DFT results

Calculations on the scandium–hydrogen complex (Sc_Hf–H_i) in HfZrO4 (hafnium zirconium oxide) (Pc, #7) (polar orthorhombic phase, Hf and Zr in alternate (001) planes, charge -2) with r²SCAN yield a QTAIM charge of a single O atom 2.7 Å away from the defect centre of -1.35 e, a QTAIM charge of a single O atom 3.1 Å away from the defect centre of -1.33 e, a 2-atom average of the O net atomic charge (Bader) at 3.2 Å from the defect center of -1.33 e, a QTAIM charge of a single O atom 3.3 Å away from the defect centre of -1.35 e, a 2-atom average of the O net atomic charge (Bader) at 3.4 Å from the defect center of -1.34 e and a QTAIM charge of a single Hf atom 3.8 Å away from the defect centre of 2.65 e. With r²SCAN, we obtain for the hafnium–oxygen complex (Hf_Zr–O_i) in baddeleyite (ZrO2) (charge +2) a QTAIM charge of a single O atom 3.5 Å away from the defect centre of -1.35 e, a QTAIM charge of a single O atom 4.0 Å away from the defect centre of -1.34 e, a QTAIM charge of a single O atom 4.3 Å away from the defect centre of -1.36 e and a QTAIM charge of a single O atom 5.1 Å away from the defect centre of -1.34 e. With r2SCAN on r2SCAN+rVV10 geometries, we obtain for a surface O atom (bonded to 2 Hf, and to N of the adsorbate; 2.2 Å below the adsorbate-free surface's top heavy atom) beside intact adsorbed NH on amorphous HfO2 with 6.7 OH per nm² (coverage 0.84 per nm²) (remark: one small patch, and a learned potential made the glass; a bond of the surface opens) a Bader atomic charge q(O) in the electronic ground state of -0.88 e and an O Bader charge (core-hole state, incl. hole charge) of -0.53 e.